Computed values

At the LDA level, AgZn2 [P63/mmc, no. 194] (remark: doubtful) shows a N(E) within ~0.4 eV of EF of 0.183 states/eV per atom.
At the PBEsol level, Nb_W in bcc tungsten (doped with 6.25% niobium) (remark: doubtful: the k-mesh, or the interpolation on it, may be too coarse) shows a N(E) within ~0.4 eV of EF of 0.448 states/eV per atom.
According to rev-vdW-DF2, Ge_Si in Y5Si3 [P63/mcm, no. 193] (substituted fraction x = 1/12) has a N(E) within ~0.4 eV of EF of 0.658 states/eV per atom.
According to PBE+SOC, Zn_Ge (site 1 of 2) in Ag5CuGe2 [Pmm2, no. 25] (doped with 25% zinc) has a N(E) within ~0.4 eV of EF of 0.299 states/eV per atom.
According to PBE, Ga_Co (4-fold site) in Co3S4 (tricobalt tetrasulfide) [I41/amd, no. 141] (substituted fraction x = 1/12) has a N(E) within ~0.4 eV of EF of 0.592 states/eV per atom, a DOS spin polarization near EF of -9.91 %, a net spin magnetisation per cell of 1.465 Bohr magnetons and a maximum spin magnetic moment on a single atom of 0.730 Bohr magnetons.
According to LDA, W3Pd3SiGe2 [P-6] has a N(E) within ~0.4 eV of EF of 0.612 states/eV per atom.
At the LDA level, Sb_S in ZrSSe [P63mc, no. 186] (substituted fraction x = 1/8) (remark: doubtful) shows a N(E) within ~0.4 eV of EF of 0.457 states/eV per atom.
According to r²SCAN, Al_Co⁰ (6-fold site) in Co2Al5 [P63/mmc, no. 194] (28-atom host supercell) has a N(E) within ~0.4 eV of EF of 0.305 states/eV per atom.